AuTeBr8 [P-1, #2], compare: elements
functional: DFT-PBEsol
electronic band gap from the PBE functional revised for solids (PBEsol): 0.92 eV

CaNaSbO4 [P2/m, #10], compare: mixture
functional: DFT-PBEsol
electronic band gap from the PBE functional revised for solids (PBEsol): 2.18 eV

ZnLaSb [P4/nmm, #129], compare: mixture
functional: DFT-PBEsol
electronic band gap from the PBE functional revised for solids (PBEsol): 0.00 eV

hexagonal palladium monotelluride, compare: mixture
functional: DFT-PBEsol
electronic band gap from the PBE functional revised for solids (PBEsol): 0.00 eV
expt.: band gap 0 eV (NiAs type, a metal, no gap)

lutetium tantalate (LuTaO4) [P21, #4], compare: structure
functional: DFT-PBEsol
electronic band gap from the PBE functional revised for solids (PBEsol): 3.56 eV

Cd3Li8K8S11 [I-4m2, #119], compare: mixture
functional: DFT-PBEsol
electronic band gap from the PBE functional revised for solids (PBEsol): 1.44 eV

BaLu2ZnO5 [Pnma], compare: mixture
functional: DFT-PBEsol
electronic band gap from the PBE functional revised for solids (PBEsol): 2.94 eV